Calculated properties

crystal	space group	case	theory	remark	result	measured
trigonal Se	#152	-	PET-MAD-S 1.6 (machine-learned potential)	-	elastic modulus C<sub>44</sub> 7.29 GPa; VRH Poisson's ratio 0.250; aggregate compressional wave velocity V<sub>P</sub> 1.822 km s⁻¹; polycrystalline transverse sound velocity 1.052 km s⁻¹; Debye temperature derived from elastic moduli 110.4 K	C44 = 14.9 GPa (hexagonal, single crystal, 300 K), Poisson's ratio = 0.27 (from measured elastic constants, ultrasonic), longitudinal speed of sound = 3350 m/s (293 K), Debye temperature = 145 K (hexagonal, 300 K); Se (amorphous): transverse speed of sound = 0.96 km/s (290 K)
PTeAsSe<sub>2</sub>	-	isolated sheet, ε<sub>yy</sub> = +6%, other strain components zero, y in-plane and ⊥ shortest lattice vector	LAK	doubtful	EA 4.6 eV	-
Zn<sub>2</sub>VAsO<sub>7</sub>	#12	-	revPBE	doubtful: it includes the strain energy of another functional's geometry	formation energy per atom -1.5 eV atom⁻¹	-
Ga<sub>3</sub>SbAs<sub>2</sub>	#156	-	PET-OMat-S (machine-learned potential)	-	G<sub>VRH</sub> 32.82 GPa; Young's modulus E in the Hill approximation 81.46 GPa; elastic modulus C<sub>11</sub> 99.63 GPa; elastic modulus C<sub>12</sub> 30.64 GPa; elastic modulus C<sub>13</sub> 25.23 GPa; elastic modulus C<sub>33</sub> 110.4 GPa	-
CoTiNi<sub>2</sub>Ge<sub>4</sub>	#6	(100) biaxial strain, ε = +1%	PBE+SOC	-	density of states within about 0.2 eV of the Fermi energy 0.549 states/eV per atom	-
TiMo<sub>3</sub>Te<sub>8</sub>	#187	-	optB88-vdW	without LO-TO splitting	highest Γ-point phonon frequency 271 cm-1	-
HfZrTiSe<sub>6</sub>	#156	-	LDA	doubtful	density of states within about 0.2 eV of the Fermi energy 0.189 states/eV per atom	-
AuGaSSe	#8	(001) biaxial strain, ε = +0.5%	r2SCAN+D3(BJ)	-	distance from Ga to its farthest first-shell neighbor 2.545 Å; out-of-plane strain normal to (001) -0.788 %	-
ZrAu	#221	-	LDA	-	V/N 19 Å3/atom	-
MgS	P63mc	-1% biaxial strain in the (0001) plane	PBEsol	-	lowest Γ-point phonon frequency excluding acoustic modes (imaginary reported as negative) 32.60 cm-1; direction-averaged optical dielectric constant 4.148; orientationally averaged refractive index in the long-wavelength limit 2.037; linear birefringence (e-ray index minus o-ray index) 0.010	unstrained MgS (Fm-3m): refractive index = 2.268 (at 589 nm, 298 K); unstrained MgS (rock-salt, Fm-3m): electronic permittivity = 5.11
Ba<sub>2</sub>ZrPbO<sub>6</sub>	#87	(001) biaxial strain, ε = +1.6%	PBEsol	-	lowest Γ-point phonon frequency excluding acoustic modes (imaginary reported as negative) -59.43 cm-1; direction-averaged optical dielectric constant 5.336; orientationally averaged refractive index in the long-wavelength limit 2.310; linear birefringence (e-ray index minus o-ray index) 0.028	-
SnMoS<sub>4</sub>	#10	-	SevenNet-0 (machine-learned potential)	doubtful: it includes the strain energy of another functional's geometry	formation energy per atom -0.5 eV atom⁻¹	-
In<sub>3</sub>GaN<sub>3</sub>As	#156	ε<sub>biax</sub> = +2% in the (11-20) plane, all other strains zero	SevenNet-0 (machine-learned potential)	doubtful: it relaxed to a cell whose proportions differ from the given one's by over 8%; without LO-TO splitting	highest Γ-point phonon frequency 472 cm-1	-
Ti<sub>2</sub>InN MAX phase	-	-0.75% [11-20] uniaxial strain	SevenNet-0 (machine-learned potential)	-	strain energy 0.317 meV per atom; longitudinal stress in uniaxial tension (+) or compression (−) -0.935 GPa	-
PbTiO<sub>2</sub>Te	#107	pressurized to 5 GPa	r²SCAN	-	density of states within about 0.2 eV of the Fermi energy 0.261 states/eV per atom	-
In<sub>3</sub>Al<sub>2</sub>P<sub>4</sub>Sb	#8	-	PET-OMAD-S (machine-learned potential)	-	V/N 25 Å3/atom	-